DFT results

Compound & Symmetry & System & Method & Remark & Result \\
\hline
CdP$_4$ (cadmium tetraphosphide) & P2$_1$/c & +2.25% uniaxial strain along [001], other dimensions held & GGA-PBEsol & - & strain energy 3.626 meV atom⁻¹; longitudinal stress in uniaxial tension (+) or compression (−) 2.630 GPa \\
GaAlN2 & P3m1 & +2% biaxial strain in the (0001) plane, other dimensions held & GGA-PBE & - & strain energy 12.24 meV atom⁻¹; average of the two in-plane principal stresses (tension taken as positive) 8.547 GPa \\
Sc2TaNbO8 & I-4 & -1% biaxial strain in the (001) plane & MACE-MPA-0+D3(BJ) (machine-learned potential) & - & strain energy 3.142 meV atom⁻¹; average of the two in-plane principal stresses (tension taken as positive) -4.665 GPa \\
Ba2TiSnO6 & P4/mmm & -2.25% biaxial strain in the (001) plane & rigid-ion Morse (force field) & - & strain energy 11.96 meV atom⁻¹; average of the two in-plane principal stresses (tension taken as positive) -6.622 GPa \\
Na4H3F & Pm-3m & +1% uniaxial strain along [110], other dimensions held & rev-vdW-DF2 & - & strain energy 0.251 meV atom⁻¹; longitudinal stress in uniaxial tension (+) or compression (−) 0.577 GPa \\
Ga$_2$In$_2$PSb$_3$ & Amm2 & +0.8% biaxial strain in the (001) plane & PBE+D3 & - & strain energy 0.700 meV atom⁻¹; average of the two in-plane principal stresses (tension taken as positive) 0.558 GPa \\
Ge$_3$C & P$\bar{4}$m2 & +2.4% biaxial strain in the (110) plane, other dimensions held & GGA-PBEsol & doubtful & strain energy 13.21 meV atom⁻¹ \\
β-indium monoselenide & - & +1% biaxial strain in the (0001) plane & MACE-MPA-0+D3(BJ) (machine-learned potential) & - & strain energy 1.589 meV atom⁻¹; average of the two in-plane principal stresses (tension taken as positive) 0.818 GPa \\
cubic barium titanate & - & -3% biaxial strain in the (001) plane & rigid-ion Morse (force field) & - & strain energy 16.65 meV atom⁻¹; average of the two in-plane principal stresses (tension taken as positive) -7.278 GPa \\
In4P3As & Amm2 & -2% uniaxial strain along [001] & GFN1-xTB (tight binding) & - & strain energy 1.294 meV atom⁻¹; longitudinal stress in uniaxial tension (+) or compression (−) -0.782 GPa \\
TiO2 & Fd-3m & -2.25% biaxial strain in the (110) plane & RPBE & - & strain energy 7.062 meV atom⁻¹; average of the two in-plane principal stresses (tension taken as positive) -1.925 GPa \\
WSTe & P-6m2 & +1.2% uniaxial strain along [11-20] & SCAN & doubtful: it includes the strain energy of another functional's geometry & strain energy -0.313 meV atom⁻¹ \\